DFT results

Crystal & Symmetry & Case & Method & Result & measured \\
\hline
cubic Ir$_{3}$CuBe$_{4}$ & Im$\bar{3}$m & - & r²SCAN & D$_{calc}$ 13.31 g/cm³; ΔE vs. competing phases 18 meV atom⁻¹; cohesive energy E$_{c}$ 5.58 eV per atom; density of states at the Fermi energy 0.37 per eV per atom & - \\
trigonal Ta$_{2}$SbO$_{6}$F$_{3}$ & P$\bar{3}$c1 & - & r²SCAN & D$_{calc}$ 6.31 g/cm³; ΔE vs. competing phases -21 meV atom⁻¹; cohesive energy E$_{c}$ 5.97 eV per atom & - \\
triclinic Ge$_{34}$Sb$_{5}$ & P$\bar{1}$ & - & r²SCAN+rVV10 & D$_{calc}$ 5.43 g/cm³; ΔE vs. competing phases 63 meV atom⁻¹; cohesive energy E$_{c}$ 3.84 eV per atom; density of states at the Fermi energy 0.12 per eV per atom & - \\
tetragonal BaCo$_{2}$Ge$_{2}$ & I4/mmm & - & r²SCAN & D$_{calc}$ 6.58 g/cm³; ΔE vs. competing phases 52 meV atom⁻¹; cohesive energy E$_{c}$ 4.16 eV per atom; density of states at the Fermi energy 0.29 per eV per atom & - \\
NbSeS & P321 & - & r²SCAN+rVV10 & D$_{calc}$ 5.16 g/cm³; ΔE vs. competing phases 26 meV atom⁻¹; cohesive energy E$_{c}$ 5.28 eV per atom; density of states at the Fermi energy 0.47 per eV per atom & - \\
tetragonal Cs$_{2}$Zr$_{11}$Al$_{3}$Bi$_{2}$ & I4/mmm & - & r²SCAN & D$_{calc}$ 5.51 g/cm³; ΔE vs. competing phases 71 meV atom⁻¹; cohesive energy E$_{c}$ 4.73 eV per atom; density of states at the Fermi energy 0.78 per eV per atom & - \\
orthorhombic Ni$_{4}$IrN & Cmmm & - & r²SCAN & D$_{calc}$ 11.33 g/cm³; ΔE vs. competing phases 132 meV atom⁻¹; cohesive energy E$_{c}$ 4.97 eV per atom; density of states at the Fermi energy 0.74 per eV per atom & - \\
rhombohedral Na$_{2}$Sr$_{4}$Be$_{5}$Si$_{5}$ & R3m & - & r²SCAN+rVV10 & D$_{calc}$ 2.87 g/cm³; ΔE vs. competing phases 99 meV atom⁻¹; cohesive energy E$_{c}$ 3.58 eV per atom; density of states at the Fermi energy 0.19 per eV per atom & - \\
monoclinic LiY$_{7}$Cu$_{16}$O$_{32}$ & P2 & - & HSE & D$_{calc}$ 5.93 g/cm³ & - \\
rhombohedral Y$_{4}$Rh$_{3}$Pt$_{9}$ & R$\bar{3}$m & - & r²SCAN & D$_{calc}$ 13.94 g/cm³; ΔE vs. competing phases 42 meV atom⁻¹; cohesive energy E$_{c}$ 6.15 eV per atom; density of states at the Fermi energy 0.72 per eV per atom & - \\
Lu2MgZrN4 & I4/mmm & - & r²SCAN & D$_{calc}$ 8.70 g/cm³; ΔE vs. competing phases 23 meV atom⁻¹; cohesive energy E$_{c}$ 6.22 eV per atom & - \\
TaNb2Ni9 & I4/mmm & - & r²SCAN & D$_{calc}$ 10.29 g/cm³; ΔE vs. competing phases 5 meV atom⁻¹; cohesive energy E$_{c}$ 5.52 eV per atom; density of states at the Fermi energy 0.38 per eV per atom & - \\
trigonal HfZr$_{2}$S$_{6}$ & P$\bar{3}$1m & - & r²SCAN+rVV10 & D$_{calc}$ 4.51 g/cm³; ΔE vs. competing phases 0 meV atom⁻¹; cohesive energy E$_{c}$ 5.91 eV per atom & - \\
PKU-5 (Al4B6O15) & - & - & r²SCAN+rVV10 & D$_{calc}$ 2.83 g/cm³; ΔE vs. competing phases 11 meV atom⁻¹; cohesive energy E$_{c}$ 6.71 eV per atom & - \\
hexagonal ordered Ge$_{0.125}$Si$_{0.875}$ & P6$_{3}$mc & - & r²SCAN+rVV10 & D$_{calc}$ 2.75 g/cm³; ΔE vs. competing phases 16 meV atom⁻¹; cohesive energy E$_{c}$ 4.71 eV per atom & - \\
tetragonal Th$_{11}$O$_{12}$Te$_{10}$ & I4/mmm & - & r²SCAN+rVV10 & D$_{calc}$ 9.57 g/cm³; ΔE vs. competing phases 6 meV atom⁻¹; cohesive energy E$_{c}$ 6.96 eV per atom & - \\
orthorhombic ReHg$_{7}$P$_{16}$ & Amm2 & - & r²SCAN+rVV10 & D$_{calc}$ 6.90 g/cm³; ΔE vs. competing phases 264 meV atom⁻¹; cohesive energy E$_{c}$ 2.73 eV per atom; density of states at the Fermi energy 0.10 per eV per atom & - \\
orthorhombic AcVO$_{4}$ & Cmcm & NM calculation & r²SCAN & D$_{calc}$ 5.83 g/cm³; cohesive energy E$_{c}$ 6.52 eV per atom & - \\
Na2AuB5O9 & P212121 & - & r²SCAN & D$_{calc}$ 4.14 g/cm³; ΔE vs. competing phases 77 meV atom⁻¹; cohesive energy E$_{c}$ 5.91 eV per atom & - \\
tetragonal Cs$_{2}$PtIn$_{4}$ & I4/mmm & - & r²SCAN+rVV10 & D$_{calc}$ 5.18 g/cm³; ΔE vs. competing phases 190 meV atom⁻¹; cohesive energy E$_{c}$ 2.82 eV per atom; density of states at the Fermi energy 0.54 per eV per atom & - \\
tetragonal Sr$_{3}$Pd$_{4}$H$_{12}$ & P4/mmm & - & r²SCAN & D$_{calc}$ 5.57 g/cm³; ΔE vs. competing phases 24 meV atom⁻¹; cohesive energy E$_{c}$ 3.07 eV per atom; density of states at the Fermi energy 0.14 per eV per atom & - \\
cubic NaLi$_{2}$Sb & Fm$\bar{3}$m & - & r²SCAN & D$_{calc}$ 3.34 g/cm³; ΔE vs. competing phases -7 meV atom⁻¹; cohesive energy E$_{c}$ 2.39 eV per atom & - \\
Ge3I4Br2 & Fdd2 & - & r²SCAN+rVV10 & D$_{calc}$ 4.70 g/cm³; cohesive energy E$_{c}$ 2.67 eV per atom & - \\
tetragonal ordered Mg$_{0.25}$Zn$_{0.75}$Te & I$\bar{4}$2m & - & r²SCAN & D$_{calc}$ 5.09 g/cm³; ΔE vs. competing phases 12 meV atom⁻¹; cohesive energy E$_{c}$ 2.57 eV per atom & - \\
cubic Ni$_{2}$ZnGe & Fm$\bar{3}$m & - & GGA-PBEsol & D$_{calc}$ 9.05 g/cm³; ΔE vs. competing phases 43 meV atom⁻¹; density of states at the Fermi energy 0.47 per eV per atom & - \\
tetragonal trivanadium heptoxide & I4/mmm & - & r²SCAN & D$_{calc}$ 3.80 g/cm³; ΔE vs. competing phases 5 meV atom⁻¹; cohesive energy E$_{c}$ 5.92 eV per atom; density of states at the Fermi energy 0.11 per eV per atom & V3O7 (C2/c): density 3.46 g/cm³ (single crystal, macroscopic density) \\
Rh3Pt8Ge & P-3m1 & - & r²SCAN & D$_{calc}$ 18.08 g/cm³; ΔE vs. competing phases 55 meV atom⁻¹; cohesive energy E$_{c}$ 5.56 eV per atom; density of states at the Fermi energy 1.18 per eV per atom & - \\
trigonal Zr$_{5}$B$_{4}$As$_{2}$N$_{2}$ & P$\bar{3}$m1 & - & r²SCAN & D$_{calc}$ 6.24 g/cm³; ΔE vs. competing phases 217 meV atom⁻¹; cohesive energy E$_{c}$ 6.42 eV per atom; density of states at the Fermi energy 0.26 per eV per atom & - \\
monoclinic NbSbO$_{5}$ & Cc & - & r²SCAN & D$_{calc}$ 4.97 g/cm³; ΔE vs. competing phases 143 meV atom⁻¹; cohesive energy E$_{c}$ 5.35 eV per atom & - \\
cubic Tl$_{2}$Co$_{2}$O$_{7}$ & Fd$\bar{3}$m & - & r²SCAN & D$_{calc}$ 9.01 g/cm³; ΔE vs. competing phases 28 meV atom⁻¹; cohesive energy E$_{c}$ 3.98 eV per atom & - \\
rhombohedral Sr$_{7}$Cd$_{4}$As$_{4}$Te$_{5}$ & R$\bar{3}$m & - & r²SCAN+rVV10 & D$_{calc}$ 5.35 g/cm³; ΔE vs. competing phases 14 meV atom⁻¹; cohesive energy E$_{c}$ 3.57 eV per atom & - \\
triclinic MnFeH$_{4}$ & P1 & - & r²SCAN & D$_{calc}$ 4.60 g/cm³; ΔE vs. competing phases 49 meV atom⁻¹; cohesive energy E$_{c}$ 2.91 eV per atom & - \\